DFT (PBEsol) gives tetragonal AgInS2 a calculated band gap of 0.26 eV. When it is measured, the band gap is 1.91 eV (chalcopyrite, 300 K, direct, unpolarised light, photoconductivity).